Computed values

GaAlAsP (Pmm2), at 3 GPa by DFT (PBEsol) (remark: without LO-TO splitting) -> highest Γ-point phonon frequency 444 cm⁻¹
Si₂CGe (P4̄m2), (001) plane strained biaxially by -1% by PBE+D3(BJ) (remark: without LO-TO splitting) -> highest Γ-point phonon frequency 637 cm⁻¹
MoSeTe (P6̄m2) by rVV10 (remark: without LO-TO splitting) -> highest Γ-point phonon frequency 316 cm⁻¹
ScTiN2 (P4/mmm), at 5 GPa by DFT (LDA) (remark: without LO-TO splitting) -> highest Γ-point phonon frequency 643 cm⁻¹